rocksaline MgMoN2 | HSE06 hybrid DFT (remark: or more) | maximum eigenvalue of the electron effective mass tensor at the HSE06 level 50 m₀